Computed values

DFT-PBE predicts that B1 N2 Sc1 (P3m1) (on the lattice of AlBN2) has an avg. NN distance rNN of 1.609 angstrom and a mean Sc-site bond distance (CN = 4) of 1.905 angstrom. DFT-PBE gives Cu3Au-type Pt₃Mn (on the lattice of Pt3Zn) an avg. NN distance rNN of 2.778 angstrom and a mean Mn-site bond distance (CN = 12) of 2.778 angstrom. DFT-PBEsol gives a 2D sheet of P2 Te4 Ti3 Zr1 (+3% biaxial strain in its plane) an avg. NN distance rNN of 2.623 angstrom, a height difference Δz between the highest and lowest atoms of 6.263 angstrom, a minimum first-shell coordination distance d_min of Ti of 2.472 angstrom and a maximum first-shell bond length around titanium of 2.818 angstrom. DFT-PBEsol gives Hf1 N4 V3 (P4/mmm) (on the lattice of HfTi3N4) an avg. NN distance rNN of 2.046 angstrom and a mean V-site bond distance (CN = 6) of 2.146 angstrom. DFT-PBEsol gives Pb2SnNb3O9 (P4/mmm) (+1.5% shear strain between [001] and [100]) an avg. NN distance rNN of 2.175 angstrom, a minimum first-shell coordination distance d_min of Nb of 2.006 angstrom and a maximum first-shell bond length around niobium of 2.025 angstrom. DFT-PBEsol predicts that Al1 Bi1 O3 (P6₃/mmc) (on the lattice of InAlO3) has an avg. NN distance rNN of 1.876 angstrom and a mean Bi-site bond distance (CN = 6) of 2.241 angstrom. DFT-PBEsol gives Fe2 O6 Pb1 Ti1 (R3) (on the lattice of PbFe2SnO6) an avg. NN distance rNN of 2.001 angstrom and a mean Ti-site bond distance (CN = 6) of 2.006 angstrom. DFT-PBEsol gives Ag6 Au5 In3 (P3m1) (-2.25% biaxial strain in the (0001) plane, other dimensions held) an avg. NN distance rNN of 2.852 angstrom, a minimum first-shell coordination distance d_min of Ag of 2.809 angstrom and a maximum first-shell bond length around silver of 2.935 angstrom. DFT-PBE gives Ge1 O4 Si1 (Cc) (-1.6% biaxial strain in the (001) plane) (remark: doubtful) an avg. NN distance rNN of 1.662 angstrom and a maximum first-shell bond length around oxygen of 1.771 angstrom. DFT-PBEsol predicts that Mo1 Ta3 (P2/m) (on the lattice of W3Mo) has an avg. NN distance rNN of 2.707 angstrom and a mean Ta-site bond distance (CN = 8) of 2.731 angstrom. DFT-PBEsol predicts that F6 Li2 Ti1 (P4₂/mnm) (-4.5% biaxial strain in the (001) plane, other dimensions held) has an avg. NN distance rNN of 1.867 angstrom, a minimum first-shell coordination distance d_min of Ti of 1.849 angstrom and a maximum first-shell bond length around titanium of 1.866 angstrom. DFT-PBEsol predicts that Al4 As5 Ga2 N1 (P3m1) (on the lattice of Ga2Al4NP5) has an avg. NN distance rNN of 2.245 angstrom and a mean As-site bond distance (CN = 4) of 2.346 angstrom. DFT (LDA) predicts that Mn2 O6 Ti1 Zr1 (R3) (+1.5% biaxial strain in the (0001) plane, other dimensions held) has an avg. NN distance rNN of 1.990 angstrom, a minimum first-shell coordination distance d_min of Ti of 1.902 angstrom and a maximum first-shell bond length around titanium of 2.086 angstrom. DFT-PBE gives Cd2 O5 Zn3 (R3m) (+3% biaxial strain in the (10-10) plane, other dimensions held) an avg. NN distance rNN of 2.070 angstrom, a minimum first-shell coordination distance d_min of O of 2.008 angstrom and a maximum first-shell bond length around oxygen of 2.288 angstrom. DFT-r2SCAN predicts that Co2 Fe3 Ni1 (P4/mmm) (+5.4% shear strain between [100] and [001]) has an avg. NN distance rNN of 2.408 angstrom, a minimum first-shell coordination distance d_min of Co of 2.404 angstrom and a maximum first-shell bond length around cobalt of 2.859 angstrom. DFT-PBEsol gives a 2D sheet of S1 Se1 Zr1 (on the lattice of PtSSe) an avg. NN distance rNN of 2.574 angstrom, a height difference Δz between the highest and lowest atoms of 3.086 angstrom and a mean Zr-site bond distance (CN = 6) of 2.598 angstrom. DFT-PBEsol predicts that Al1 Co1 Nb1 (Amm2) (+1% uniaxial strain along [010], other dimensions held) has an avg. NN distance rNN of 2.484 angstrom, a minimum first-shell coordination distance d_min of Nb of 2.668 angstrom and a maximum first-shell bond length around niobium of 3.271 angstrom. DFT-PBE predicts that Li2 Nb1 O6 V1 (R-3) (on the lattice of Li2TaNbO6) has an avg. NN distance rNN of 1.966 angstrom and a mean V-site bond distance (CN = 6) of 1.911 angstrom. DFT-r2SCAN predicts that As1 B1 (F-43m) (on the lattice of BP) has an avg. NN distance rNN of 1.962 angstrom and a mean As-site bond distance (CN = 4) of 1.962 angstrom. DFT-PBEsol predicts that MgScSe2I (P2/m) (on the lattice of MgAlSe2I) has an avg. NN distance rNN of 2.639 angstrom and a mean Sc-site bond distance (CN = 4) of 2.587 angstrom. DFT-PBE gives Cs2 F3 Rb1 (I4/mmm) (+2.4% biaxial strain in the (110) plane, other dimensions held) an avg. NN distance rNN of 2.963 angstrom, a minimum first-shell coordination distance d_min of Rb of 2.920 angstrom and a maximum first-shell bond length around rubidium of 3.078 angstrom. DFT-PBE predicts that Ag2 Au1 Nb1 O4 (P-6m2) (on the lattice of Na2AuNbO4) has an avg. NN distance rNN of 2.111 angstrom and a mean Ag-site bond distance (CN = 3) of 2.454 angstrom. DFT-r2SCAN predicts that Ga6AsSb5 (Cm) (+1% biaxial strain in the (001) plane, other dimensions held) has an avg. NN distance rNN of 2.604 angstrom, a minimum first-shell coordination distance d_min of Ga of 2.504 angstrom and a maximum first-shell bond length around gallium of 2.694 angstrom. rev-vdW-DF2 gives C1 Ge1 Mo1 Sn1 (R3m) (on the lattice of GeVCSn) an avg. NN distance rNN of 2.225 angstrom and a mean Mo-site bond distance (CN = 3) of 2.027 angstrom.